Computed values

crystal; space group; method; result
BaSr2Au3O6 (barium strontium gold oxide); C2/m; r2SCAN; "average nearest-neighbor distance around Ba (CN = 6) 2.654 Å; average nearest-neighbor distance around Sr (CN = 6) 2.516 Å"
ordered Ba0.25Sr0.5Ca0.25S; Cmmm; r2SCAN; average nearest-neighbor distance around Ba (CN = 6) 3.139 Å
Ba2Sr2AsSe2I; P2/m; HSE06; "average nearest-neighbor distance around Ba (CN = 6) 3.311 Å; average nearest-neighbor distance around Sr (CN = 6) 3.311 Å"
ordered Ba0.5Ca0.5Mo2O4; Amm2; r2SCAN; average nearest-neighbor distance around Ba (CN = 6) 2.662 Å
Ba2SrLa3N3O3; Cm; r2SCAN; "average nearest-neighbor distance around Ba (CN = 6) 2.823 Å; average nearest-neighbor distance around Sr (CN = 6) 2.719 Å"
ordered Ba1.5Sr1.5OS2; Cm; HSE06; "average nearest-neighbor distance around Ba (CN = 6) 3.016 Å; average nearest-neighbor distance around Sr (CN = 6) 2.956 Å"
Ba4AsSe2I; P2/m; HSE06; average nearest-neighbor distance around Ba (CN = 6) 3.390 Å
BaPb4SnS6 (barium lead tin sulfide); C2/m; HSE06; "average nearest-neighbor distance around Ba (CN = 6) 3.103 Å; average nearest-neighbor distance around Pb (CN = 6) 3.009 Å"
Ba3Mg2As4 (barium magnesium arsenide); C2/m; r2SCAN; average nearest-neighbor distance around Ba (CN = 6) 3.410 Å